{"compound": "Sb on Si's site near the interface of SiO2 on Si0.75Ge0.25(001) strained to Si", "system": "1.7 Å into the amorphous SiO2 from interface 1, at a site bonded to 4 O", "method": "TASK", "remark": "one site in one model; includes a wider rearrangement of the stack; the same calculation in HSE06 missed its lab check", "0/-1 CTL relative to the Si0.75Ge0.25 VBM [eV]": 0.33}